Calculated properties

Task: estimate the r²SCAN result for a hydroxyl's H at interstitial H (charge -1; with two electrons trapped on metals) in amorphous In-Ga-Zn oxide (In:Ga:Zn = 2:1:1) (remark: such values missed their lab check, which had only other elements; a learned potential made the glass; most sites may ionize in a larger cell; some sites aren't minima in HSE06; most sites include a lasting rearrangement of the glass; most sites are probably less stable than at charge +1).
Answer: size of the quadrupole coupling C_Q of ²H (mean over the 4 sites where its O is bonded to 1 In, 1 Ga and 1 Zn) 0.261 MHz and magnitude of the ²H NQCC C_Q, 4-site average for O–H groups bound through O to 1 In and 2 Zn 0.214 MHz

Task: estimate the LAK on r2SCAN geometries result for an H on metal at interstitial H (charge -1) in amorphous In-Ga-Zn oxide (In:Ga:Zn = 3:1:1) (remark: such values missed their lab check, which had only other elements; a learned potential made the glass; some sites aren't minima in HSE06; some sites include a lasting rearrangement of the glass; most sites probably have a lower form).
Answer: arithmetic mean of the ²H C_Q magnitudes at 32 sites 0.056 MHz, ²H C_Q magnitude (min. of 32 sites) 0.028 MHz, magnitude of the ²H NQCC C_Q, highest of 32 sites 0.107 MHz, standard deviation (1σ) of the magnitude of the ²H quadrupolar coupling constant C_Q over 32 sites 0.017 MHz, average of abs(C_Q) for hydrogen-2 over the 14 sites where it is bound to 2 In 0.047 MHz and magnitude of the ²H quadrupole coupling constant C_Q (e²qQ/h), mean of 4 sites bonded to 1 In and 1 Ga 0.073 MHz

Task: estimate the r²SCAN result for an H on metal at an O vacancy holding one H (charge -1; with two electrons trapped on metals) in amorphous mixed oxide of indium, gallium and zinc in the atomic proportions 4:1:1 (remark: such values missed their lab check, which had only other elements; a learned potential made the glass; most sites may ionize in a larger cell; some sites aren't minima in HSE06; some sites include a lasting rearrangement of the glass; most sites are probably less stable than at charge +1).
Answer: average of abs(C_Q) for hydrogen-2 over the 4 sites where it is bound to 3 In 0.040 MHz, magnitude of the ²H quadrupole coupling constant C_Q (e²qQ/h), mean of 3 sites bonded to 1 In and 1 Ga 0.080 MHz and magnitude of the ²H quadrupole coupling constant C_Q (e²qQ/h), mean of 4 sites bonded to 1 In and 1 Zn 0.066 MHz

Task: estimate the LAK on r2SCAN geometries result for a hydroxyl's H at interstitial H (charge -1; with two electrons trapped on metals) in amorphous In-Ga-Zn oxide (In:Ga:Zn = 3:2:1) (remark: such values missed their lab check, which had only other elements; a learned potential made the glass; most sites may ionize in a larger cell; some sites aren't minima in HSE06; some sites include a lasting rearrangement of the glass; most sites are probably less stable than at charge +1).
Answer: mean magnitude of the nuclear quadrupole coupling constant C_Q of ²H over the 3 sites whose O is bonded to 3 In 0.257 MHz, magnitude of the ²H NQCC C_Q, 6-site average for O–H groups bound through O to 1 In and 1 Ga 0.249 MHz and size of the quadrupole coupling C_Q of ²H (mean over the 3 sites where its O is bonded to 1 In, 1 Ga and 1 Zn) 0.242 MHz

Task: estimate the LAK on r2SCAN geometries result for a hydroxyl's H at interstitial H (charge -1; with two electrons trapped on metals) in amorphous In-Zn mixed oxide with a molar In-to-Zn ratio of 2:1 (remark: such values missed their lab check, which had only other elements; a learned potential made the glass; most sites may ionize in a larger cell; some sites aren't minima in HSE06; most sites include a lasting rearrangement of the glass; most sites are probably less stable than at charge +1).
Answer: mean magnitude of the nuclear quadrupole coupling constant C_Q of ²H over the 6 sites whose O is bonded to 3 In 0.231 MHz, magnitude of the ²H NQCC C_Q, 3-site average for O–H groups bound through O to 1 In and 1 Zn 0.220 MHz and magnitude of the ²H NQCC C_Q, 9-site average for O–H groups bound through O to 1 In and 2 Zn 0.259 MHz

Task: estimate the HSE06 on r2SCAN geometries result for a hydroxyl's H at an O vacancy holding two H (charge +2) in amorphous In-Ga mixed oxide with a molar In-to-Ga ratio of 1:2 (remark: such values missed their lab check, which had only other elements; a learned potential made the glass; some sites aren't minima in HSE06; some sites include a lasting rearrangement of the glass).
Answer: arithmetic mean of the ²H C_Q magnitudes at 8 sites 0.247 MHz, ²H C_Q magnitude (min. of 8 sites) 0.190 MHz, magnitude of the ²H NQCC C_Q, highest of 8 sites 0.285 MHz and standard deviation (1σ) of the magnitude of the ²H quadrupolar coupling constant C_Q over 8 sites 0.034 MHz

Q: What does LAK on r2SCAN geometries give for a hydroxyl's H at interstitial H (charge -1; with two electrons trapped on metals) in amorphous mixed oxide of indium, gallium and zinc in the atomic proportions 2:1:3 (remark: such values missed their lab check, which had only other elements; a learned potential made the glass; most sites may ionize in a larger cell; some sites aren't minima in HSE06; most sites include a lasting rearrangement of the glass; most sites are probably less stable than at charge +1)?
A: The arithmetic mean of the ²H C_Q magnitudes at 29 sites is 0.214 MHz, the ²H C_Q magnitude (min. of 29 sites) is 0.082 MHz, the magnitude of the ²H NQCC C_Q, highest of 29 sites is 0.305 MHz, the standard deviation (1σ) of the magnitude of the ²H quadrupolar coupling constant C_Q over 29 sites is 0.062 MHz, the magnitude of the ²H NQCC C_Q, 5-site average for O–H groups bound through O to 2 In and 1 Zn is 0.197 MHz and the magnitude of the ²H NQCC C_Q, 6-site average for O–H groups bound through O to 1 In and 2 Zn is 0.251 MHz.